Computed values

* B82-Zr2Al (space group P63/mmc): rev-vdW-DF2 average volume per atom 20.6 Å^3/atom
* Pt4Zn2CdAl (space group Amm2): HSE06 average volume per atom 15.0 Å^3/atom